Calculated properties

NiCo3Zr4Si4 (space group Pm) / MS-PBEl (remark: doubtful: it includes the strain energy of another functional's geometry) / energy of mixing from ZrCoSi and ZrNiSi in the Pnma structure 5.162 meV/atom